{"compound": "single copper adatom on copper (111) with palladium on a quarter of the top-layer lattice sites", "method": "transition-state theory on PBEsol with r²SCAN+rVV10's prefactor", "remark": "not checked against measurements; the added element's arrangement is assumed; only a scale, as the barrier is under 3 kT", "hop frequency per pathway in the easiest direction at 400 °C [s⁻¹]": 1.2e+11}